* ordered Ga0.75Al0.25As (Pmm2, no. 25), under biaxial strain of +1% in the (100) plane: DFT (PBE) direction-averaged hole mass mh (harmonic mean) 0.067 m_0, total energy per atom referenced to zero strain 2.015 meV per atom, avg. in-plane stress (+ = tension) 1.360 GPa